DFT results

With LDA, we obtain for a sheet of MgSn2O3 an electron affinity of 2.88 eV.
With PBE, we obtain for NbTi3O8 (P63mc) (remark: doubtful: it includes the strain energy of another functional's geometry) an energy relative to the C2/m structure of 62.65 meV/atom.